monoclinic (P21/c) HfO2 with Mg on 3.12% of the cation sites and compensating vacancies on 1.56% of the O sites (clamped to the polar phase's (001) plane at -1% biaxial strain, in its own lowest orientation, one quasi-random Hf31MgO63 cell) was studied in r²SCAN+rVV10, where its average Born effective charge of Mg equals 2.26 e, its average Born effective charge of Hf equals 5.11 e and its average Born effective charge of O equals -2.55 e.
The etch step (*O)2(*S)SiF + HF(g) + HF(g) → (*O)(*S)SiF2 + *OH + HF(g) (HF breaking the Si-O back bond, with a second HF as the proton's relay; S in place of one of the site's O neighbours) on α-cristobalite SiO2(101) with 4.9 single silanols per nm² (1.63 nm² cell) was studied in ωB97M-V//r²SCAN+rVV10 (remark: r2SCAN+rVV10 missed its lab check on barriers; a higher saddle may lie on the way), where its reaction barrier with respect to the adsorbed reactant equals 1.73 eV, its transition-state energy relative to the separated reactants equals 0.54 eV and its backward barrier from the adsorbed product state equals 0.96 eV.
Within ωB97X-D3(BJ), gaseous As(SiMe3)Cl2⁻ (doublet, anion of: dichloro(trimethylsilyl)arsine) is found to have a distance between the arsenic and silicon atoms of 2.362 Å, a shortest As–Cl bond length (central atom to ligand) of 2.446 Å, a longest centre–ligand distance r_max(As–Cl) of 2.503 Å, a Cl-As-Cl bond angle of 164 °, a minimum Cl-As-Si angle of 84 ° and a maximum Cl–As–Si valence angle of 91 °.
the SiI_ads → I_ads + Si_ads step on the Si-terminated CoSi2(111) surface was studied in r²SCAN+rVV10//rev-vdW-DF2 (remark: not checked against measurements), where its energy change of the surface reaction, each species adsorbed on its own equals -0.01 eV.
An ordered monolayer of the phosphonic acid C10H6F17O3P (R-PO(OH)2 → RPO3H* + ½ H2, R = 1H,1H,2H,2H-perfluorodecyl) on clean TiN(100) surface (packing density 3.74 molecules/nm², 2 per supercell) was studied in optB88-vdW on rev-vdW-DF2 geometries (remark: not checked against measurements; noisy by about 0.05 eV), where its work function of the bare surface equals 3.19 eV.
I* on Si-terminated PtSi(011) (lattice axes b < a < c) was studied in optB88-vdW//rev-vdW-DF2 (remark: the same calculation in rev-vdW-DF2 missed its lab check on binding energies), where its harmonic free energy of adsorption at 10 Pa and 200 °C equals -1.73 eV, its harmonic free energy of adsorption at 10 Pa and 300 °C equals -1.53 eV and its harmonic free energy of adsorption at 10 Pa and 400 °C equals -1.32 eV.
tetragonal LiRh2Si2 (space group P4/mbm) (crystal structure from r2SCAN) was studied in LAK, where its Sharvin conductance per unit area through the (001) plane equals 0.433 ×10¹⁵ S/m², its Sharvin conductance per unit area through the (100) plane equals 0.386 ×10¹⁵ S/m², its Sharvin conductance per unit area through the (110) plane equals 0.383 ×10¹⁵ S/m², its Sharvin conductance per unit area through the (101) plane equals 0.420 ×10¹⁵ S/m² and its Sharvin conductance per unit area through the (111) plane equals 0.409 ×10¹⁵ S/m².
the electron-induced cleavage of a free SiF2(SH) molecule into neutral SiF2, the SH⁺ fragment ion and 2 outgoing electrons was studied in CCSD(T)//ωB97X-D3(BJ) (remark: not checked against measurements), where its thermochemical onset at 0 K equals 12.06 eV.
Within r²SCAN+rVV10//rev-vdW-DF2, the reaction MoCp(CO)2(NO)* + H* → Mo(CO)2(NO)* + CpH* on Mo(110) (remark: the same calculation in rev-vdW-DF2 missed its lab check; only an estimate, as no saddle converged) is found to have a barrier height from the separately adsorbed reactants of 3.59 eV.
A Ga atom (bonded to 4 O; 3.77 Å from the defect) at an O vacancy holding one H (charge -1; as H on metal; the missing O was bonded to 2 Ga and 1 Zn; nearest metals Ga at 1.4 Å, Ga at 1.4 Å, Zn at 1.9 Å, Ga at 3.8 Å and In at 3.8 Å) in low-density amorphous InGaZnO4 (5.24 g/cm³) was studied in LAK on r²SCAN geometries (remark: such values missed their lab check; a learned potential made the glass; metals trap two of the electrons, and in HSE06 such forms are almost never as stable as charge +1), where its C_Q(⁷¹Ga) equals -15.3 MHz.
ZnO (P63mc) with Nb on 6.25% of the Zn sites (2.6×10²¹ cm⁻³) (periodic array of neutral dopants, at the undoped r2SCAN lattice, no spin-orbit coupling) was studied in r2SCAN meta-GGA (remark: not checked against measurements), where its atom-projected weight of Nb at the conduction band edge E_C equals 2.2 % and its CBM spin splitting (minority − majority) equals 0.069 eV.
Within r²SCAN+rVV10//rev-vdW-DF2, the elementary step cyclo[CH2CH2CHCHCH]* → CpH* + H* over Pt(111) (remark: not checked against measurements) is found to have an energy change of the surface reaction, each species adsorbed on its own of -0.38 eV.
Within RPBE, Ag self-diffusion along the Σ9 (221)[1-10] symmetric tilt grain boundary in fcc Ag (remark: the same calculation in r2SCAN missed its lab check) is found to have a Q ∥ [1-10] (incl. any defect formation) of 0.58 eV and a Q ∥ [11-4] (incl. any defect formation) of 0.58 eV.
Within rev-vdW-DF2, Al(CH3CH(CH2)CH3)2* + ScBr3* → Al(CH3CH(CH2)CH3)2Br* + ScBr2* on the Al/Sc-terminated Al3Sc(111) surface (remark: this method puts whole depositions too far uphill) is found to have an energy change of the surface reaction, each species adsorbed on its own of 0.82 eV.
Within rev-vdW-DF2//r²SCAN+rVV10, the ligand transfer O* + CCl4 → O-CCl3* + Cl*, which hands Cl to a top Al atom (originally bonded to 3 O) on clean (0001) facet of α-Al2O3 (surface area of 1.37 nm² per cell) (remark: not checked against measurements; the saddle may be that of another motion) is found to have a reaction barrier with respect to the adsorbed reactant of 0.41 eV, a transition-state energy relative to the separated reactants of -0.22 eV and an effective activation energy E_a,eff (largest uphill climb from any state to a later one) of 0.41 eV.
Within one-shot HSE06 on r²SCAN+rVV10 orbitals and geometries, a free-standing (011) film of 5 cation layers cut from polar orthorhombic (Pmn21) HfO2 (indexed on a 3.4 × 5.1 × 3.8 Å cell, bare, faces named by its polarization as cut) (remark: not checked against measurements; the film left that phase as it relaxed, and what it became depends on the search) is found to have a surface excess energy per unit area relative to the parent crystal, averaged over both sides of 0.736 J m-2 and a ΔE vs. bulk monoclinic (P21/c) of 335.8 meV per cation.
the gas-phase reaction MoO2Br2 + Si(OCH3)(OSiH3)3 → MoO2(CH3O)Br + SiBr(OSiH3)3 (second reactant: a molecular model of a methoxy group; surface modeled: silica) was studied in ωB97M-V//ωB97X-D3(BJ) (remark: not checked against measurements; part of the path wasn't followed, so the barrier may be higher), where its enthalpy of activation at 298 K measured from the separated reactants along the singlet path equals 62.7 kJ/mol.
The reaction WCl5 → WCl4* + Cl* (dissociative adsorption) on clean Ir(111) (A = 1.02 nm² per surface cell) was studied in RPBE//r²SCAN+rVV10 (remark: r2SCAN+rVV10 missed its lab check on barriers), where its activation energy with respect to the adsorbed reactant equals 0.24 eV, its transition-state energy relative to the separated reactants equals -0.70 eV and its reverse activation barrier E_a(rev) equals 0.33 eV.
Within r2SCAN meta-GGA, an O atom (of a hydroxyl; neighbours In at 2.16 Å (which has 6 O), In at 2.45 Å (6 O); H at 0.970 Å; 0.97 Å from the defect) at interstitial H (charge +1; as a hydroxyl; nearest metals In at 2.5 Å, In at 2.7 Å, Ga at 3.0 Å, In at 3.2 Å and In at 3.3 Å) in In-Ga-Zn oxide (amorphous, 1:4:1 metal atomic ratio) (remark: such values missed their lab check; a learned potential made the glass; the sign means little, as η is near 1) is found to have a ¹⁷O quadrupole coupling constant (C_Q) of 6.65 MHz and an electric-field-gradient (EFG) asymmetry η of 0.91.
A Zn atom (neighbours O at 1.88, 1.93 and 1.94 Å; nearest metal In at 3.00 Å; 2.14 Å from the defect) at an O vacancy (charge +1; the missing O was bonded to 3 In and 1 Zn; nearest metals In at 2.0 Å, Zn at 2.1 Å, In at 2.2 Å, In at 2.6 Å and Zn at 3.6 Å) in In-Ga-Zn oxide (amorphous, 2:1:2 metal atomic ratio) was studied in HSE06 on r²SCAN geometries (remark: a learned potential made the glass; this form is never the stable one in HSE06), where its s-channel spin population in the atom's projector augmented-wave sphere equals 0.004 electrons, its p spin population ρ_p inside the atom's PAW sphere equals 0.009 electrons and its spin-up minus spin-down d occupation in the atom's PAW sphere equals 0.007 electrons.
The reaction [C6H4N3]* + HfCp(NMe2)3 → NMe2* + [C6H4N3]Hf(C5H5)(NMe2)2 (HfCp(NMe2)3 = (cyclopentadienyl)tris(dimethylamido)hafnium) at a full inhibitor layer of benzotriazole (bound by benzotriazole + NH2* → C6H4N3* + NH3; 3.4 per nm²), less one molecule per cell, on amorphous Si3N4 surface with 4.3 NH2 nm⁻² and 4.3 NH nm⁻² (A = 1.16 nm² per cell) was studied in r²SCAN+rVV10 (remark: not checked against measurements; its edge-sharing tetrahedra may be unusually reactive; one patch of a glass that a learned potential made; the slab has a lower form), where its transition-state energy relative to the separated reactants equals 1.40 eV, its energy barrier with respect to the adsorbed state equals 2.39 eV, its reaction energy from the separated reactants to the adsorbed products equals -1.83 eV and its reaction energy to the fully separated products, referenced to the separated reactants equals -0.74 eV.
Within PBE0-D3(BJ)/SMD//B3LYP-D4, the aqueous cleavage of the Ge-Ge bond of Ge(GeH3)F2-GeH3 (a cluster model of germanium) by OH⁻ (3 further explicit waters, etchant at 1 mol/L, associative path) (remark: this method missed its lab check) is found to have a free energy of the pre-reaction complex with respect to the isolated reactants at 25 °C of 38.1 kJ/mol, a ΔG for forming the first intermediate, an adduct, from the separate reactants at 25 °C of -33.1 kJ/mol, a relative free energy of the bond-cleaved second intermediate bearing a new group on its center (25 °C, sum of isolated reactants set to zero) of 57.1 kJ/mol, a ΔG(separated reactants → H-transfer TS3) at 25 °C of 63.4 kJ/mol and a free energy of the product complex with respect to the isolated reactants at 25 °C of -34.5 kJ/mol.
Ge–Si bond cleavage in Ge(OH)3-SiH3 (a cluster model of SiGe) by HF in aqueous solution (with 3 extra explicit water molecules and 1 M etchant, via an associative route) was studied in ωB97M-V/SMD//B3LYP-D4 (remark: this method missed its lab check; the change with temperature is unreliable; ωB97M-V's barriers for Ge and SiGe are far above those from measured etch rates), where its ΔG‡ at 80 °C (maximum rise in G from the reactants or any prior minimum) equals 180.1 kJ/mol and its log10(k_Eyring/s⁻¹) per bond at 80 °C with 1 mol/L etchant equals -13.8.
the gas-phase dipolar dissociation e⁻ + Si(SiH3) → Si⁺ + SiH3⁻ + e⁻ was studied in PBE0-D3(BJ)//ωB97X-D3(BJ) (remark: not checked against measurements), where its thermochemical onset at 0 K equals 9.39 eV.
interstitial oxygen in amorphous gallium zinc oxide (Ga:Zn = 1:1) (peroxide site, distances for charge 0: r(Zn–O_a) = 1.96, 1.98 Å, r(Ga–O_b) = 1.91 Å, r(Zn–O_b) = 2.17 Å, E_C − E_F = 0, ref. ½O2) was studied in HSE06 hybrid DFT (remark: a learned potential made the glass; not checked against measurements, and a related check on crystals missed; a single hole may be bound too weakly; one site in one model), where its E_f (q = -1) equals -0.10 eV.
Within r²SCAN+rVV10, the band of the N-H stretch of hydrogen-bonded NH bonded to three Al (one mode per cell) at the reacting site after the step N-H* + MoO2Cl2 → N-MoO2Cl* + HCl on (10-10) face of AlN whose topmost Al atoms each carry one NH2 and whose topmost N atoms each carry one H (in-plane cell area of 0.9 nm²) (remark: the product may have lower forms; rough for a hydrogen-bonded group) is found to have an anharmonic wavenumber ν̃_anh (Morse approximation) of 3004 cm⁻¹.
the aqueous conversion of [TeF4(H2O)] (distorted square pyramidal, singlet) to [TeF4(H2O)2] (octahedral, singlet) (balanced by liquid water) was studied in PBE0-D3(BJ)/SMD//B3LYP-D4 with no outer waters (remark: not checked against measurements), where its standard Gibbs free energy change at 25 °C equals 12.4 kJ/mol.
Within rev-vdW-DF2, MoO(OH)Cl2 adspecies on the Si termination of Mo5Si3(110) (remark: a bond is so stretched that an adsorbate may be little more than its pieces; some starts fell apart, so it may be short-lived) is found to have an adsorbate net charge from Bader charge analysis of -1.91 e, an adsorbate-induced work function change, one adsorbate per 1.01 nm² of 0.36 eV and a highest harmonic wavenumber of the adsorbate of 3563 cm⁻¹.
Within optB88-vdW//rev-vdW-DF2, the reaction Ru(CH2CHCHCH2)(PhEt)* → Ru(CH2CHCHCH)(PhEt)* + H* on Ru(0001) precovered with 1.3 PhEt per nm² (1.59 nm² cell, PhEt: ethylbenzene) (remark: the same calculation in rev-vdW-DF2 missed its lab check on clean surfaces' barriers) is found to have an E_a from the adsorbed reactant of 0.54 eV, a saddle-point energy with respect to the gaseous reactant of -2.11 eV and a change in transition-state energy from the clean surface, with both energies relative to the gas of 0.49 eV.
the aqueous scission of the silicon–oxygen bond in Si(OSiH3)(OH)2-OSiH3 (a molecular model for SiO2) by HF in the presence of H3O⁺ (associative mechanism, 3 additional explicit waters, preformed etchant complex at 1 mol/L) was studied in LC-ωPBE-D3(BJ)/SMD//B3LYP-D4 (remark: this method missed its lab check), where its ΔG‡ at 25 °C (maximum rise in G from the reactants or any prior minimum) equals 72.7 kJ/mol and its log10 of the Eyring rate constant per bond (s⁻¹) at 25 °C and 1 M preassociated etchant equals 0.1.
atomic Cl adlayer on Al-terminated RuAl(100) (in-plane cell area 1.07 nm²) was studied in optB88-vdW//rev-vdW-DF2 (remark: not checked against measurements; at best metastable in rev-vdW-DF2; a forced packing, past saturation; lies above a mixture of thinner and denser layers in rev-vdW-DF2), where its mean reaction energy per adsorbate for forming the adlayer from Cl2(g), at 13.0 nm⁻² equals -1.56 eV.
Within ωB97M-V//ωB97X-D3(BJ), gaseous Zn(OSiMe3) (name: (trimethylsiloxo)zinc) is found to have a Zn 4s character of the excess-electron orbital in the relaxed anion of 75 %, an O 2p character of the excess-electron orbital in the relaxed anion of 12 %, a fraction of the excess-electron orbital not spanned by the occupied free-atom shells at the anion equilibrium geometry of 8 % and a r_rms (added-electron orbital, anion at its optimized geometry) of 2.0 Å.